DFT results

According to r2SCAN+D3(BJ)-ATM, Mg$_{2}$Zn$_{3}$Te$_{2}$O$_{3}$ (#1) has a computed smallest direct gap of 1.288 eV.
According to r2SCAN+D3(BJ), Mo3ReS6Te2 (Imm2) (-1.5% biaxial strain in the (010) plane) has a density of states within about 0.4 eV of the Fermi level of 0.251 states/eV per atom, an energy relative to the unstrained cell of 5.870 meV/atom and a mean in-plane stress, positive in tension of -3.202 GPa.